Relaxed structures from a DFT study of GaEt3 adsorbed on fluorinated β-Ga2O3(010), with 2.9 terminal F and 8.7 bridging F per nm²

They can include metastable forms and reference structures, such as a clean host or a free molecule. Learned potentials proposed many of the starting structures, and made any amorphous part.

A slab (C6F32Ga49H15O56), relaxed in r2SCAN+rVV10 with the first 48 atoms held:
158
Lattice="11.595 0 0 -2.9132 11.8541 0 0 0 31" pbc="T T F"
F 0.421 1.846 5.002
F 6.207 1.847 5.006
F 2.45 10.017 5.001
F 8.243 10.016 5
F 1.438 5.93 5.186
F 7.235 5.929 5.186
F 4.337 5.929 5.371
F 10.134 5.93 5.371
Ga 0.072 5.023 6.224
Ga 5.868 5.022 6.224
Ga 2.802 6.839 6.224
Ga 8.6 6.838 6.224
F 1.545 0.019 6.572
F 7.342 0.02 6.572
Ga 1.179 1.976 6.566
Ga 6.975 1.976 6.567
O 1.456 3.825 6.609
F 4.438 3.794 6.647
O 7.253 3.825 6.608
F 10.237 3.793 6.646
O 1.418 8.035 6.608
O 7.216 8.034 6.609
F -1.565 8.067 6.646
F 4.232 8.066 6.645
Ga 1.692 9.885 6.566
Ga 7.489 9.884 6.566
F 1.327 11.842 6.574
F 7.125 11.844 6.573
O 0.003 5.939 7.832
O 2.871 5.923 7.832
O 5.801 5.938 7.832
O 8.669 5.922 7.832
O 2.711 2.022 7.922
O 8.508 2.022 7.923
Ga 2.882 4.02 7.894
Ga 8.68 4.019 7.893
Ga -0.009 7.841 7.893
Ga 5.79 7.84 7.894
O 0.161 9.838 7.921
O 5.959 9.839 7.92
Ga 4.268 1.071 8.055
Ga 10.066 1.071 8.054
O 0.104 1.823 8.086
O 5.9 1.823 8.087
O 2.77 10.037 8.085
O 8.567 10.038 8.085
Ga -1.396 10.79 8.053
Ga 4.402 10.79 8.053
Ga -0.044 4.843 9.314
Ga 5.768 4.843 9.314
Ga 2.91 7.022 9.314
Ga 8.712 7.01 9.323
O 4.161 3.965 9.371
O 9.95 3.958 9.373
O -1.284 7.901 9.374
O 4.519 7.895 9.376
Ga 1.349 1.862 9.548
O 7.326 3.826 9.476
O 1.541 3.855 9.459
O 1.344 8.028 9.471
O 7.135 8.007 9.465
O 4.254 0.079 9.608
O 10.069 0.054 9.579
Ga 7.134 1.829 9.575
Ga 1.54 10.02 9.571
Ga 7.327 9.998 9.559
O -1.392 11.811 9.576
O 4.411 11.774 9.614
O 0.055 5.891 10.832
O 8.599 5.965 10.848
Ga 8.766 4.048 10.892
Ga 2.979 4.094 10.866
O 5.851 5.859 10.857
O 2.826 6.009 10.865
Ga -0.107 7.806 10.892
Ga 5.701 7.78 10.89
O 0.159 1.99 11.05
O 2.792 2.096 11.002
O 8.588 2.06 10.988
O 0.085 9.793 10.989
O 5.893 9.773 10.995
Ga 10.165 1.075 11.114
O 5.989 1.899 11.115
O 8.515 9.886 11.066
O 2.685 9.96 11.101
Ga -1.487 10.787 11.111
Ga 4.359 1.069 11.179
Ga 4.323 10.784 11.207
O 4.22 4.094 12.368
O 10.001 4.125 12.365
Ga 5.866 4.83 12.373
Ga 0.015 4.909 12.372
Ga 8.616 6.954 12.392
Ga 2.816 7.061 12.374
O -1.35 7.707 12.374
O 4.464 7.76 12.374
Ga 1.41 1.938 12.518
O 7.408 3.876 12.528
O 1.588 3.979 12.455
O 1.235 7.944 12.506
O 7.068 7.908 12.498
Ga 7.253 9.949 12.549
O 1.484 0.037 12.584
O 10.192 0.006 12.605
Ga 7.267 1.827 12.601
Ga 1.435 9.994 12.602
O 4.297 0.07 12.751
O 4.405 11.785 12.758
F 2.917 9.693 13.748
F 5.725 2.04 13.819
F -0.095 2.216 13.781
Ga 3.037 4.055 13.79
O -0.014 9.739 13.832
F 8.793 9.698 13.787
O 8.687 2.09 13.857
O 2.709 2.244 13.902
Ga 8.93 3.93 13.892
F 0.11 5.933 13.888
F 5.867 5.906 13.864
F 8.559 5.894 13.896
F 2.784 5.96 13.884
Ga -0.266 7.897 13.879
Ga 5.582 7.887 13.867
O 5.917 9.711 13.87
Ga 10.153 0.947 14.208
Ga -1.39 10.937 14.181
Ga 4.074 1.087 14.307
Ga 4.56 10.848 14.446
F 0.163 0.053 15.042
H 6.704 3.918 15.247
F -0.114 11.847 15.244
F 9.189 0.031 15.405
F 9.811 4.094 15.402
F 3.887 4.212 15.405
F -0.949 7.738 15.48
F 4.856 7.698 15.454
F 4.643 1.543 16.004
H 1.705 10.463 15.976
C 3.811 11.02 16.236
C 6.741 3.886 16.344
H 6.579 0.23 16.433
H 2.764 9.131 16.412
H 7.469 3.118 16.619
H 8.105 5.563 16.598
H 6.396 6.023 16.629
C 2.577 10.193 16.571
H 4.662 10.712 16.849
Ga 4.95 3.326 16.864
C 7.112 5.253 16.927
H 2.197 2.005 17.119
H 1.846 3.733 17.105
H 2.306 10.332 17.621
C 2.216 2.914 17.724
H 7.128 5.224 18.018
C 3.616 3.208 18.269
H 1.501 2.78 18.539
H 3.628 4.137 18.844
H 3.94 2.417 18.952

A slab (C6F32Ga49H15O56), relaxed in r2SCAN+rVV10 with the first 48 atoms held:
158
Lattice="11.595 0 0 -2.9132 11.8541 0 0 0 31" pbc="T T F"
F 0.421 1.846 5.002
F 6.207 1.847 5.006
F 2.45 10.017 5.001
F 8.243 10.016 5
F 1.438 5.93 5.186
F 7.235 5.929 5.186
F 4.337 5.929 5.371
F 10.134 5.93 5.371
Ga 0.072 5.023 6.224
Ga 5.868 5.022 6.224
Ga 2.802 6.839 6.224
Ga 8.6 6.838 6.224
F 1.545 0.019 6.572
F 7.342 0.02 6.572
Ga 1.179 1.976 6.566
Ga 6.975 1.976 6.567
O 1.456 3.825 6.609
F 4.438 3.794 6.647
O 7.253 3.825 6.608
F 10.237 3.793 6.646
O 1.418 8.035 6.608
O 7.216 8.034 6.609
F -1.565 8.067 6.646
F 4.232 8.066 6.645
Ga 1.692 9.885 6.566
Ga 7.489 9.884 6.566
F 1.327 11.842 6.574
F 7.125 11.844 6.573
O 0.003 5.939 7.832
O 2.871 5.923 7.832
O 5.801 5.938 7.832
O 8.669 5.922 7.832
O 2.711 2.022 7.922
O 8.508 2.022 7.923
Ga 2.882 4.02 7.894
Ga 8.68 4.019 7.893
Ga -0.009 7.841 7.893
Ga 5.79 7.84 7.894
O 0.161 9.838 7.921
O 5.959 9.839 7.92
Ga 4.268 1.071 8.055
Ga 10.066 1.071 8.054
O 0.104 1.823 8.086
O 5.9 1.823 8.087
O 2.77 10.037 8.085
O 8.567 10.038 8.085
Ga -1.396 10.79 8.053
Ga 4.402 10.79 8.053
Ga -0.044 4.843 9.313
Ga 5.769 4.842 9.313
Ga 2.91 7.022 9.315
Ga 8.713 7.01 9.323
O 4.161 3.965 9.371
O 9.951 3.956 9.372
O -1.284 7.902 9.373
O 4.519 7.894 9.376
Ga 1.35 1.862 9.548
O 7.327 3.825 9.476
O 1.542 3.855 9.459
O 1.343 8.028 9.47
O 7.136 8.007 9.466
O 4.254 0.08 9.608
O 10.069 0.054 9.578
Ga 7.134 1.828 9.574
Ga 1.539 10.02 9.572
Ga 7.327 9.998 9.559
O -1.393 11.811 9.577
O 4.412 11.774 9.614
O 0.051 5.889 10.831
O 8.597 5.964 10.848
Ga 8.769 4.048 10.891
Ga 2.979 4.096 10.867
O 5.851 5.858 10.857
O 2.825 6.01 10.866
Ga -0.107 7.806 10.892
Ga 5.701 7.779 10.888
O 2.793 2.096 11.002
O 8.59 2.061 10.99
O 0.085 9.796 10.989
O 5.894 9.773 10.994
Ga 10.167 1.075 11.112
O 5.989 1.901 11.114
O 0.161 1.99 11.051
O 8.516 9.888 11.066
O 2.684 9.961 11.099
Ga -1.486 10.789 11.114
Ga 4.36 1.068 11.181
Ga 4.323 10.782 11.206
O 4.22 4.09 12.371
O 10 4.123 12.367
Ga 5.865 4.828 12.371
Ga 0.015 4.91 12.372
Ga 8.611 6.953 12.39
Ga 2.811 7.07 12.373
O -1.359 7.711 12.369
O 4.464 7.758 12.37
Ga 1.416 1.941 12.517
O 7.408 3.874 12.53
O 1.588 3.98 12.457
O 1.221 7.937 12.495
O 7.066 7.911 12.5
Ga 7.255 9.947 12.548
O 1.484 0.039 12.589
O 10.192 0.005 12.604
Ga 7.27 1.831 12.598
Ga 1.437 9.992 12.608
O 4.299 0.071 12.753
O 4.411 11.79 12.752
F 2.901 9.648 13.738
F 5.738 2.034 13.826
F -0.092 2.218 13.782
Ga 3.037 4.058 13.793
O -0.017 9.737 13.833
F 8.792 9.709 13.793
O 8.69 2.088 13.865
O 2.712 2.245 13.904
Ga 8.93 3.932 13.896
F 0.104 5.934 13.888
F 5.865 5.909 13.857
F 8.557 5.893 13.895
F 2.781 5.964 13.879
Ga -0.277 7.897 13.874
Ga 5.574 7.89 13.865
O 5.915 9.712 13.869
Ga 10.159 0.949 14.201
Ga -1.384 10.942 14.187
Ga 4.082 1.093 14.31
Ga 4.593 10.883 14.449
F 0.154 0.06 15.048
H 6.708 3.985 15.213
F -0.093 11.838 15.252
F 9.154 0.003 15.367
F 9.816 4.093 15.403
F 3.874 4.23 15.412
F -0.979 7.736 15.468
F 4.867 7.692 15.46
H 2.509 11.155 15.835
F 4.625 1.599 16.005
C 3.548 10.933 16.091
C 6.757 3.956 16.31
H 3.541 9.876 16.377
H 7.503 3.207 16.582
H 8.097 5.655 16.555
H 6.38 6.088 16.594
H 7.079 0.995 16.916
Ga 4.981 3.365 16.855
C 7.109 5.33 16.888
H 2.239 2.054 17.199
H 1.886 3.781 17.193
C 4.047 11.812 17.228
H 5.015 11.473 17.594
C 2.275 2.963 17.802
H 7.132 5.3 17.98
H 3.341 11.788 18.062
C 3.692 3.257 18.302
H 1.585 2.829 18.639
H 3.723 4.187 18.875
H 4.036 2.467 18.976
